## WOBr2I2 (space group C2/m, no. 12), substitutional Te impurity at the Br site, 1 out of 10
DFT-r2SCAN results
mean density of states in a window of roughly ±0.4 eV centred on EF: 0.302 states/eV per atom

## W5Mo (space group P4/mmm, no. 123), (110) surface, 6.7 Å thick film
DFT-HSE06 results
vacuum work function: 4.87 eV

## MoMn2Al, (110) thin film, ~8 Å thick, outermost Al replaced by In
DFT (LDA) results
mean density of states in a window of roughly ±0.2 eV centred on EF: 0.872 states/eV per atom
spin polarization near EF: -33.47 %
highest spin magnetic moment among all atomic sites: 1.708 μ_B

## Bi4As2S3 (space group P-3m1, no. 164), substitutional Br impurity at the S site (3-fold site), 1 out of 12
DFT (LDA) results
remark: doubtful: it includes the strain energy of another functional's geometry
substitution energy E_sub: -0.37 eV

## Mg2TiO4 (magnesium orthotitanate) (space group P4122, no. 91), substitutional Bi impurity at the Mg site (6-fold site), 1 out of 8
mTASK results
theoretical width of the largest electronic gap close to EF: 1.716 eV
theoretical ε(lowest unoccupied) − ε(highest occupied): 0.852 eV

## Rb3LaCl6 (space group R-3, no. 148)
SOGGA results
theoretical width of the largest electronic gap close to EF: 4.928 eV
theoretical ε(lowest unoccupied) − ε(highest occupied): 4.928 eV

## Zn25Cd2 (space group C2/m, no. 12), near configuration
DFT-r2SCAN results
a-axis length: 13.60 angstrom
b lattice parameter: 7.864 angstrom
length of lattice vector c: 9.755 angstrom
d_min(Cd–Cd): 2.703 angstrom

## Ba2OHI (space group C2/m, no. 12), (100) surface, 12.2 Å thick film
r²SCAN+D3(BJ)-ATM results
ionization potential: 4.76 eV

## PtAl4Ge (space group P4/mmm, no. 123)
DFT (LDA) results
mean density of states in a window of roughly ±0.2 eV centred on EF: 0.243 states/eV per atom

## Co5Cu2 (space group Immm, no. 71)
PBEsol+DMFT results
theoretical band gap Eg: 0.00 eV

## BaIrGaO6 (space group P312, no. 149)
DFT-HSE06 results
remark: doubtful
theoretical band gap Eg: 1.01 eV

## PdRuF6 (space group R-3, no. 148), (10-10) surface, 7.2 Å thick film
DFT-PBEsol results
remark: doubtful
mean density of states in a window of roughly ±0.2 eV centred on EF: 0.483 states/eV per atom
spin polarization near EF: -58.90 %
highest spin magnetic moment among all atomic sites: 1.546 μ_B

## TiAlN2 (space group I-42d, no. 122), neutral Al vacancy, calculated in a cell of 32 atoms
DFT (LDA) results
mean density of states in a window of roughly ±0.4 eV centred on EF: 0.428 states/eV per atom

## MgScPtAu (space group F-43m), (110) surface, 9.2 Å film
DFT-HSE06 results
mean density of states in a window of roughly ±0.2 eV centred on EF: 0.532 states/eV per atom

## AlB2-type niobium diboride, substitutional La impurity at the Nb site, 1 out of 8
DFT-HSE06 results
remark: doubtful: it includes the strain energy of another functional's geometry
substitution energy E_sub: 3.57 eV

## Pt2Cu3 (space group Pm, no. 6), neutral Pt vacancy (site 1 of 4), 30-atom supercell, Cu-rich conditions
r²SCAN+rVV10 results
ΔEf: 1.35 eV

## Mg3ZrPt2 (space group Pmc21), neutral Mg vacancy (next to 8 Mg, 5 Pt and 2 Zr), 24-atom cell, from the pure elements
DFT-r2SCAN results
ΔEf: 2.03 eV

## ScNi, (110) film, about 9 Å thick, with Pt for the outermost Ni
DFT (LDA) results
mean density of states in a window of roughly ±0.2 eV centred on EF: 0.677 states/eV per atom

## HfZr2 (space group Cmcm)
DFT-PBEsol results
mean atomic volume: 22.2 Å³/atom

## Sc5CO5 (space group C2/m, no. 12), (100) surface, 4.7 Å thick film
DFT-PBEsol results
vacuum work function: 2.42 eV

## Zr2PdSi2 (space group Immm, no. 71), (100) surface, 3.8 Å thick film
DFT-r2SCAN results
surface formation energy: 2.18 J/m^2

## ZrPtPdIn (space group F-43m), (110) surface, 9.3 Å film
HSE12+SOC results
theoretical band gap Eg: 0.00 eV

## Pb7Bi4Se13 (space group P-1, no. 2), neutral Cu at an interstitial site, 48-atom simulation cell, with respect to the elemental phases
DFT-HSE06 results
remark: doubtful: it includes the strain energy of another functional's geometry
ΔEf: 0.78 eV

## Rb2CoNi2S4 (space group Fmmm, no. 69), neutral Co vacancy, calculated in a cell of 36 atoms
r²SCANh results
theoretical ε(lowest unoccupied) − ε(highest occupied): 0.811 eV
total magnetic moment per cell: 5 μ_B
highest spin magnetic moment among all atomic sites: 1.816 μ_B